Crystal, Space group, Theory, Remark, Calculated energy gap [eV]
rhombohedral ordered Al0.5In0.5Se, R3m, MGGAC, doubtful: the gap is so narrow that the bands may be crossed or inverted, 0.13